Calculated properties

Compound; Space group; System; Theory; Remark; Result; measured
ordered ZnSe₀.₅Te₀.₅ (112̄0) surface; P3m1; 4.2 Å thin film; r²SCAN+D3(BJ); doubtful: it includes the strain energy of another functional's geometry; surface formation energy 0.36 J m⁻²; -
Ga₄SSeTe₂; Pm; atomically thin sheet, layer count 2; PBE+D3(BJ); doubtful; valence band maximum below the vacuum level 5.27 eV; -
PbTe₃Zr; R3m; point defect V_{Zr}×, 35-site supercell; DFT (LDA); -; density of states N(E) averaged over approximately E_F ± 0.4 eV 0.368 states/eV per atom; -
3R graphite (carbon); -; point defect Liᵢ×, 32-atom supercell at -0.75% (0001) epitaxial strain; rev-vdW-DF2; -; maximum atomic displacement in the host lattice 0.236 angstrom; -
boron arsenide; P6̄m2; atomically thin sheet, layer count 3; DFT-PBE; -; computed E_gap 0.65 eV; bulk BAs (zincblende, F-43m): band gap 1.82 eV
cubic barium fluoride (111) surface; Fm3̄m; 7.2 Å thin film; DFT (LDA); -; CBM depth below vacuum 1.51 eV; -
cubic cadmium telluride (110) surface; -; 9.4 Å thin film; PBE0@PBE; -; computed E_gap 2.74 eV; bulk CdTe (sphalerite, F-43m): band gap 1.5 eV (at Γ)
Sn2Si3Ge5; Imm2; P substituting for Ge (next to 4 Si), 10% P; DFT-PBE; -; "unit-cell parameter a 4.173 angstrom; cell parameter along the b axis 20.65 angstrom; length of lattice vector c 5.725 angstrom; average distance from the impurity site to the 4 nearest atoms 2.397 angstrom; ΔV/V (per-atom volumes) -0.935 %"; -
fluorite-type CoSi2; Fm-3m; -; revPBE; doubtful: it includes the strain energy of another functional's geometry; formation energy -0.43 eV atom⁻¹; formation enthalpy -24.6 kcal/mol (298 K)
AgAu₃; C2/m; -; DFT-PBEsol; -; shortest interatomic distance 2.867 angstrom; -
PdSSe (010) surface; Pca2₁; 11.4 Å thin film; optB88-vdW; -; CBM depth below vacuum 4.54 eV; -
Co₇Si₆Zr₄; Im3̄m; point defect W_{Zr}, 1 out of 8; DFT-PBEsol; -; "density of states N(E) averaged over approximately E_F ± 0.4 eV 0.565 states/eV per atom; degree of spin polarisation around E_F 2.20 %; total spin magnetic moment of the cell 0.815 μB; largest atomic spin magnetic moment 0.194 μB"; -